[hybrid DFT (HSE06)] V2MgS5O (space group Cm): calculated band gap = 1.66 eV
[DFT (r2SCAN)] AlInScN3 (space group P3m1): formation energy = -1.10 eV per atom